Calculations on the reaction MoCp2Cl2(g) + 4 Zn(C2H5)2(g) → Mo(s) + 2 Zn(C2H5)Cl(g) + 2 Zn(g) + 2 CpH(g) + 6 C2H4(g) + 2 H2(g) with CCSD(T) with measured sublimation enthalpies yield a ΔH_rxn(298 K) of 4.62 eV.
Calculations on a surface Co atom (bonded to 9 Co, and to Cl and In of the adsorbate; 0.1 Å above the adsorbate-free surface's top heavy atom) beside reacted InCl3 (split into In (on Co) and 3 × Cl (on Co)) on bare Co(0001) slab (θ = 1.19 nm⁻²) with r2SCAN+rVV10 (remark: other products may be lower) yield a d_min(Co–Co) of 2.42 Å, a length of the longest cobalt–cobalt bond of 2.55 Å, a surface–adsorbate Co–Cl bond length of 2.40 Å and a surface–adsorbate Co–In bond length of 2.92 Å.
Calculations on the band of the O-H stretch of weakly hydrogen-bonded OH bonded to Si (the highest in wavenumber of 3 such; one mode per cell) at the reacting site after the step Hf-O-H* + HfCl4 → Hf-O-HfCl3* + HCl (earlier: HfCl4 binds at O-H and loses Cl as HCl, then H2O replaces the grafted group's Cl with OH, releasing HCl (three times)) on SiO2(101) (α-cristobalite, 4.9 single silanols/nm²) (cell area 1.6 nm²) with DFT-PBEsol (remark: not checked against measurements; the product may have lower forms; rough, from few k-points) yield a total in-plane IR intensity per cell (both components added) of 250 km/mol.
Calculations on a free-standing (001) film of 6 cation layers cut from tetragonal (P42/nmc) HfO2 (indexed on a 3.6 × 3.6 × 5.2 Å cell, with 2 HF taken up on each face per 25 Å² cell) with r2SCAN+rVV10 (remark: not checked against measurements; the bare film is only metastable; it may have no barrier to the lower form; sensitive to the arrangement of H; only metastable) yield a Δ(E_vac − E_VBM) relative to the bare film (bulk VBM, mean of the two faces) of -0.40 eV.
With DFT-r2SCAN, we obtain for an O atom (bonded to 4 In; 2.46 Å from the defect) at interstitial H (charge -1; as H on metal; nearest metals In at 1.8 Å, In at 2.3 Å, In at 2.5 Å, In at 3.1 Å and In at 3.1 Å) in amorphous In-Zn-O with In:Zn = 5:1 (remark: such values missed their lab check; a learned potential made the glass; usually not the lowest form at this charge; includes a lasting rearrangement of the glass) a ¹⁷O QCC (C_Q) of 4.00 MHz and an asymmetry parameter η of the electric field gradient tensor of 0.41.
With r2SCAN on r2SCAN+rVV10 geometries, we obtain for a surface Ta atom (bonded to 10 Ta, and to F and Mo of the adsorbate; 0.1 Å above the adsorbate-free surface's top heavy atom; one of 2 alike) beside reacted MoF6 (split into F4Mo (on Ta) and 2 × F (on Ta)) on bare Ta(110) slab (θ = 0.81 nm⁻²) (remark: other products may be lower) an atoms-in-molecules (AIM) charge on Ta in the ground state of 0.34 e, a net Bader charge of the core-ionized tantalum atom, core-hole charge included of -0.40 e and a peak-to-peak variation of the initial-state tantalum 4f7/2 shift among like atoms of 0.10 eV.
With HSE06 (partly with r2SCAN force constants) + T-matrix and Boltzmann transport, we obtain for a Ni_In center in bixbyite diindium trioxide (S6-symmetric In site, charge -1, 2 unpaired electrons, free-carrier scattering excluded, 1×10²⁰ defects cm⁻³) (remark: the same calculation in r2SCAN missed its lab check on dopants that give free carriers; the defect's scattering is probably a little low; leaves out scattering by the defect's spin or reorientation) a lattice thermal conductivity reduction at 300 K of 3.3 % and a 300 K thermal resistivity rise due to defects of 2.7 m K/kW.
Calculations on an O atom (bonded to 4 Hf at 2.09 to 2.51 Å; 1.9 Å into the amorphous HfO2 from the interface) in a stack of amorphous In3GaZn2O8 with an amorphous HfO2 overlayer with r2SCAN ΔSCF on HSE06 geometries (remark: atoms' shifts narrowly missed their lab check; one small model of the interface) yield an O 1s binding energy shift relative to the average inside the amorphous HfO2 of 0.10 eV.
Calculations on cerium-doped Zn2SnO4 (P4122) (Ce on 6.25% of Sn sites, 7.7 × 10²⁰ Ce atoms per cm³) (periodic charge-neutral doping, pristine r2SCAN lattice constants, SOC not included) with DFT-r2SCAN (remark: not checked against measurements) yield a mean energy of the lowest Ce f level in the conduction band (above the valence band edge) of 2.24 eV, a bottom of the lowest Ce f level in the conduction band (above the valence band edge) of 2.24 eV, a top of the lowest Ce f level in the conduction band (above the valence band edge) of 2.24 eV, a filling of the lowest Ce f level in the conduction band of 0.0 % and a share on Ce of the lowest Ce f level in the conduction band of 99 %.
With DFT-r2SCAN, we obtain for a Si dangling bond (backed by two Si and one O) near the interface of SiO2 on Si(001) (1.2 Å into the Si from interface 1, total charge 0, reaction: Si-F + H2O → Si-OH + HF) (remark: one path at one site in one model; only H's modes are counted; not checked against measurements) a ΔE_ZPE‡ (forward, H) of -0.130 eV, a ΔZPE of the forward barrier for D of -0.092 eV, a ZPE correction to the reverse activation energy (H) of -0.104 eV, a change in reverse barrier height due to zero-point energy, D case of -0.074 eV, a reaction ZPE change, products minus reactants, with ¹H of -0.026 eV and a ΔE_ZPE (reaction, D) of -0.018 eV.
With r2SCAN+rVV10, we obtain for CoCp(CO)2 adsorbed on Ge(100)-(2×1), with one OH and one H on each dimer, and every OH on the same side of the row (coverage 0.78 per nm², intact) (remark: at best metastable, as a reacted form is lower in r2SCAN+rVV10) an E_def,surf of 0.07 eV, an E(adsorbate in adsorbed geometry) − E(relaxed free adsorbate) of 0.01 eV, an interaction energy between the deformed adsorbate and the deformed surface of -0.73 eV and a nonlocal correlation contribution to the adsorption energy (dispersion) of -0.36 eV.
Calculations on an O atom (bonded to 1 In and 2 Ga at 1.81 to 2.28 Å) (the higher in coupling of 2 such) in amorphous In-Ga-O with In:Ga = 1:2 (defect-free, melt-quenched sample 8) with r2SCAN with semicore states (remark: such values missed their lab check; a learned potential made the glass) yield a ¹⁷O QCC (C_Q) of 6.08 MHz.
With r2SCAN+rVV10, we obtain for In adatom on a free-standing 1T-SnS2 monolayer with a nearest-neighbour S divacancy across the layer, one vacancy in the top and one in the bottom face (remark: this method missed its lab check; a lower state that displaces an atom of the sheet isn't counted) an E_b at the lowest-energy site, relative to the free atom (positive = bound) of 2.36 eV, an adsorption energy at the most stable site relative to bulk In, negative if more stable than the bulk of 0.28 eV and a ΔE_min (ref. adatom on pristine sheet) of -0.08 eV.
Calculations on an isolated slab with 6 metal-atom layers built from bulk P21/c ZrO2 in the (111) orientation (2 Zr replaced by Y in the middle of the film, with 1 O vacancy, per 49 Å² cell, no adsorbates) with LDA on r2SCAN+rVV10 geometries (remark: not checked against measurements) yield a doping reaction energy (reactant: bixbyite Y2O3, by-product: monoclinic ZrO2) of 0.653 eV per Y and an absolute change in vacuum-level offset upon doping of 0.23 eV.
Calculations on Cl-doped rutile GeO2 (P42/mnm) with 2.08% of the O sites substituted (1.5×10²¹ cm⁻³) (periodic charge-neutral doping, pristine r2SCAN lattice constants, SOC not included) with LAK on r2SCAN geometries (remark: not checked against measurements) yield a Fermi energy measured from the bottom of the conduction band of 1.230 eV.
Calculations on vacancy-mediated Na diffusion in cubic trimolybdenum silicide [Pm-3n, cubic] (Mo-site substitutional–vacancy pair, vacancy also on the Mo site) with DFT-r2SCAN (remark: this method missed its lab check) yield a Q at fixed vacancy concentration of 2.54 eV.
With r2SCAN on HSE06 geometries, we obtain for Cd on Al's site in wurtzite AlN [P63mc] (charge 0, spin 1/2, about C3v symmetry, nucleus: Cd with 4 N at 2.12 to 2.26 Å, part of the defect, 2.26 Å from the atom with the most spin) (remark: the isotropic part lacks core polarization) an isotropic hyperfine parameter a(¹¹¹Cd) of 326 MHz and a ¹¹¹Cd dipolar hyperfine constant A_dip (A∥ = A_iso + 2A_dip) of -53.1 MHz.
With DFT-HSE06, we obtain for C on S's site next to Re on Mo's site in 2H-MoS2 [P63/mmc] (2H polytype, at the measured lattice, charge -1, Cs symmetry, local vibrational mode: the 3rd highest of 3) a harmonic frequency of 597 cm-1.
With harmonic transition-state theory on rev-vdW-DF2, we obtain for the reaction SiH3SiHSiH3* → SiH3SiH* + SiH3* on Si-terminated TiSi(210) (axes b < c < a) (remark: this method missed its lab check on barriers; an adsorbate has partly split) a log10 of the forward rate constant in s⁻¹ at 200 °C of 8.1, a log10 of the forward rate constant in s⁻¹ at 300 °C of 8.9 and a log10 of the forward rate constant in s⁻¹ at 400 °C of 9.5.
With r2SCAN+rVV10, we obtain for a top Zn atom (originally bonded to 5 F) on (101) facet of ZnF2 (1.32 nm² surface cell) a net Bader charge on the Zn atom of 1.52 e and a shortest bond length between the Zn atom and the surface of 1.92 Å.
With PBEsol on HSE06 geometries, we obtain for Mn on Ti's site in anatase TiO2 [I41/amd] (charge -2, spin 5/2, about D2d symmetry) a total net spin on manganese atoms of 4.25 electrons, a total net spin on oxygen atoms of 0.33 electrons and a total net spin on titanium atoms of 0.42 electrons.
Calculations on Ge on Si's site next to P on Si's site in beta-Si3N4 [P63/m] (net spin 1 μB at charge -2 and 0 μB at charge -3) with HISS (remark: it has rearranged away from the named sites; one charge is never the lowest (negative U); the pair isn't bound at some charges) yield a total mass-weighted distortion ΔQ (-2/-3) of 2.23 amu^½ Å and a ΔR_max between charge states -2 and -3 of 0.28 Å.
With DFT-r2SCAN, we obtain for F on C's site next to Ge on Si's site in 4H-SiC [P63mc] (4H polytype, charge +3, on the C site with 4 Si at 1.88 to 1.90 Å and the Si site with 4 C at 1.89 to 1.90 Å) a Bader charge of one Si atom 3.8 Å from the defect center of 2.78 e, a mean Bader charge per atom for 2 Si atoms lying 3.9 Å from the defect center of 2.77 e, a Bader charge of one C atom 3.9 Å from the defect center of -2.77 e and a mean Bader charge per atom for 2 C atoms lying 4.0 Å from the defect center of -2.76 e.
Calculations on Al(CH3)2Cp adsorbed on Al/Ru-terminated RuAl(110) with rev-vdW-DF2 (remark: this method missed its lab check on binding energies; an adsorbate's ring lies on the surface, and has nearly left its metal; some starts fell apart, so it may be short-lived) yield a harmonic free energy of adsorption at 10 Pa and 200 °C of -1.49 eV, a harmonic free energy of adsorption at 10 Pa and 300 °C of -1.15 eV and a harmonic free energy of adsorption at 10 Pa and 400 °C of -0.82 eV.
Calculations on an Os_Ga center in β-gallium sesquioxide [C2/m, monoclinic] (charge +1, spin 1, on the Ga site with 6 O at a mean 2.00 Å, about Cs symmetry, nucleus: O with 2 Ga at 1.88 Å and 1 Os at 1.96 Å, 1.96 Å from the atom with the most spin) with PBEsol on HSE06 geometries yield a ¹⁷O isotropic hyperfine coupling constant of -1.85 MHz, a ¹⁷O dipolar hyperfine coupling T (A∥ = a_iso + 2T) of -7.35 MHz, a ¹⁷O NQCC of 5.75 MHz and a ∫(ρ↑ − ρ↓) dV over the atom's Voronoi cell of 0.159 electrons.
Calculations on a loss peak (mostly the symmetric C-H stretch of CH3 bonded to Si) in the infrared difference spectrum (after less before, reacting groups only, field normal to the surface, 20 cm-1 line width) of the step SiMe3* → SiMe2* + Me* (earlier: SiMe3(NMe2) dissociates at its bond to NMe2) on bare iridium (111) substrate (cell area 1.0 nm²) with r2SCAN+rVV10 (remark: such values missed their lab check in r2SCAN+rVV10; the product may have lower forms) yield a harmonic vibrational frequency of 2979 cm-1.
With RPBE, we obtain for Ar diffusion in bulk Ru (remark: the same calculation in r2SCAN missed its lab check) a migration energy of the Ar–vacancy pair on Ru sites of 2.87 eV.
With DFT-r2SCAN, we obtain for a Ti_C center in orthorhombic silicon carbodiimide nitride [Aea2, orthorhombic] (remark: the spin is unsure) a N_unpaired (q = +2) of 0.0, a N_unpaired (q = +1) of 1, a N_unpaired (q = 0) of 0.0, a N_unpaired (q = -1) of 1, a N_unpaired (q = -2) of 0.0 and a N_unpaired (q = -3) of 1.
Calculations on interstitial O near the interface of HfO2/SiO2 on Si0.5Ge0.5(001) strained to Si (0.8 Å into the amorphous SiO2 from interface 1, the upper (001) face of Si0.5Ge0.5 against SiO2, bonded to 2 Si at charge 0, bonded to 2 Si at charge -2) with DFT-HSE06 (remark: one site in one model; shallow levels aren't counted; its rebonding leaves an atom further out short of a bond) yield a stable charge state at the VBM of Si0.5Ge0.5 of 0.00 e and a stable charge q at the Si0.5Ge0.5 conduction-band edge Fermi level position of -1 e.
With ωB97X-D3(BJ), we obtain for the prereaction complex for gas-phase formation of WBrF4 and HBr from WBr2F3 and HF by protonolysis (doublet state) a distance between the H and Br atoms that become bonded in the reaction of 2.48 Å and a Mayer bond order (MBO) of the H–Br bond created during the reaction of 0.07.
Calculations on N adsorbed on free-standing monolayer 1T-SnSe2 with DFT-HSE06 (remark: the same atoms are lower as another defect; such values missed their lab check) yield a (+1/0) donor level above the valence band of 0.50 eV, a donor ionization energy (+1/0) of 1.02 eV and a defect level ε(+1/0) with respect to the vacuum level of -6.08 eV.
With RPBE on rescaled r2SCAN geometries, we obtain for a free-standing (110) nanofilm (thickness 2.94 nm) of tetragonal moly disilicide [I4/mmm, tetragonal] (13 atomic planes, ordered array of 5.6 O adatoms per nm² on the upper surface) (remark: not checked against measurements) an adsorption energy per O atom relative to ½ O2 (negative = bound, no ZPE) of -2.80 eV.